Formula; Space group; System; Functional; Remark; Result
tetragonal KHBr₂; I4/mcm; -; DFT (LDA); -; electron effective mass 0.34 m_e
monoclinic intermetallic Hf₃Co₇Ni₂; C2/m; -; DFT (PBEsol); -; "DOS within ~0.4 eV of E_F 1.215 states/eV per atom; electron spin polarization in an energy window around E_F -28.01 %; largest single-site spin moment (m_max) 0.887 μ_B"
KNaOsCl6; P312; Pb substituting for Na, 1 in 6; DFT (PBEsol); -; "total magnetic moment per cell 11 μ_B; largest single-site spin moment (m_max) 1.183 μ_B"
cubic barium iridium oxide Ba₂Ir₃O₉; I23; Fe dopant on an Ir site (FeIr), substituted fraction x = 1/6; hybrid DFT (HSE06); doubtful: the cell isn't fully relaxed; substitution energy E_sub -2.69 eV
tetragonal intermetallic RuNiCu₄Al₆; P4mm; -; DFT (r2SCAN); -; "unit-cell edge length a 2.999 Å; c-axis lattice parameter 17.09 Å"
In4AlP4Sb; Imm2; neutral Sb-on-P antisite (site 4 of 4), 30-atom cell; DFT (PBEsol); -; "calculated widest band gap in the vicinity of the Fermi level 0.332 eV; calculated HOMO-LUMO energy gap ΔE_HL 0.332 eV"
PdMoP2; P63/mmc; neutral P-on-Pd antisite, 32-atom cell, from the pure elements; DFT (r2SCAN); -; defect formation enthalpy ΔH_f 2.59 eV
monoclinic GeSiN₂O; Cc; Ga dopant on a Si site (GaSi), Ga doping level: 25%; DFT (r2SCAN); -; "total magnetic moment per cell 0.999 μ_B; largest single-site spin moment (m_max) 0.269 μ_B"
tetragonal titanium tungsten germanide Ti₂WGe₂; P4/mbm; -; DFT (PBEsol); -; bulk elastic modulus 180 GPa
(100) tetragonal nickel zinc arsenide Ni₅Zn₂As surface; I4/mmm; film thickness 7.2 Å; DFT (LDA); doubtful: it includes the strain energy of another functional's geometry; surface formation energy 2.07 J/m^2
triclinic In₆P₂As₃Sb; P1; neutral In monovacancy (VIn) (site 6 of 6), 24-atom cell, chemical potentials of the pure elements; BEEF-vdW; doubtful: it includes the strain energy of another functional's geometry; defect formation enthalpy ΔH_f 2.54 eV
(111) cubic scandium nickel boride Sc₂Ni₆B surface; Fm-3m; film thickness 8.6 Å; hybrid DFT (HSE06); -; calculated energy band gap 0.00 eV
Ta2CuAl5; P4/mmm; neutral Cu vacancy, 32-atom cell; r²SCAN+SOC; -; DOS within ~0.4 eV of E_F 0.510 states/eV per atom
tetragonal intermetallic Pt₂AuCu₅; I4/mmm; -; DFT (r2SCAN); -; DOS within ~0.4 eV of E_F 0.386 states/eV per atom
tetragonal lithium magnesium bismuth arsenide Li₂Mg₂BiAs; P-4m2; Sn dopant on a Bi site (SnBi), Sn doping level: 25%; WC; -; calculated HOMO-LUMO energy gap ΔE_HL 0.000 eV
V7Ni; Im-3m; -; DFT (LDA); -; DOS within ~0.4 eV of E_F 1.382 states/eV per atom
hexagonal TeAsCl; P6₃mc; -; rVV10; -; volume 27.6 Å^3/atom
ScZnSn; Pnma; (100) surface, 13.3 Å film; hybrid DFT (HSE06); -; calculated energy band gap 0.00 eV
B4CO4; -; (110) film, about 12 Å thick (on the ordered crystal's own axes), with S for the outermost O; MVS; -; calculated minimum direct band gap 3.127 eV
orthorhombic Mn₂Fe₂Pd₅PtNi₆; Fmmm; -; PET-OMat-S (machine-learned potential); -; "isotropic aggregate V_S 2.758 km s⁻¹; Debye temperature from elastic constants 388.6 K"
monoclinic scandium indium gallium nitride ScIn₆GaN₈; C2/m; neutral interstitial N (Nᵢ), 32-atom supercell; r²SCAN+D3(BJ)-ATM; -; "calculated widest band gap in the vicinity of the Fermi level 0.360 eV; calculated HOMO-LUMO energy gap ΔE_HL 0.360 eV"
hexagonal niobium platinum oxide Nb₅Pt₃O; P6₃/mcm; neutral antisite Pt on the Nb sublattice (PtNb) (8-fold site), 36-atom supercell; OFR2; -; DOS within ~0.4 eV of E_F 0.675 states/eV per atom
Li2TaNbO6; Pmm2; -; GW (G₀W₀@r²SCAN); -; "calculated widest band gap in the vicinity of the Fermi level 3.695 eV; calculated HOMO-LUMO energy gap ΔE_HL 3.695 eV"
monoclinic lanthanum gallium antimonide La₄GaSb; C2/c; -; HSEsol; -; DOS within ~0.4 eV of E_F 0.832 states/eV per atom